crystal; space group; theory; remark; result
W5Mo4; I4/mmm; DFT-HSE06; -; atomic volume 16 Å3/atom
B2GaN2P; I-4m2; DFT-r2SCAN; without LO-TO splitting; highest Γ-point phonon frequency 943 cm⁻¹